{"compound": "Fe7Al2 intermetallic", "space_group": "#164", "method": "r2SCAN-L", "enthalpy of formation [eV/atom]": -0.2}
{"compound": "Cl6GeRbSc", "space_group": "#149", "system": "-1.5% (10-10) biaxial strain", "method": "evGW0@r2SCAN", "calculated min. direct gap [eV]": 6.458}
{"compound": "AuCa intermetallic", "space_group": "#63", "method": "r2SCAN", "density ρ [g cm⁻³]": 6.995, "mean NN distance [Å]": 2.884, "a-axis lattice constant [Å]": 5.630, "lattice parameter b [Å]": 8.103, "c [Å]": 4.934, "Ca-site bond length averaged over the 5 nearest neighbours [Å]": 3.020}
{"compound": "TiMoGe (titanium molybdenum germanide)", "space_group": "#129", "method": "PET-OMAD-S (machine-learned potential)", "lowest zone-centre optic mode frequency (negative when imaginary) [1/cm]": 94.01}
{"compound": "TiNiGa intermetallic", "space_group": "#189", "system": "-1% (10-10) biaxial strain", "method": "r2SCAN", "DOS within ~0.2 eV of EF [states/eV per atom]": 0.607, "elastic strain energy [meV/atom]": 2.251, "average in-plane stress (tensile positive) [GPa]": -2.865}
{"compound": "RbKNaP", "space_group": "P63mc", "method": "rSCAN", "enthalpy of formation [eV/atom]": -0.3}
{"compound": "LaRhP (lanthanum rhodium phosphide)", "space_group": "#109", "system": "uniaxially strained by -2.4% along [110]", "method": "HSE06", "remark": "without LO-TO splitting", "ω_max(Γ) [1/cm]": 328}
{"compound": "As2CaSb2Sr", "space_group": "#6", "method": "r2SCAN", "enthalpy of formation [eV/atom]": -0.8}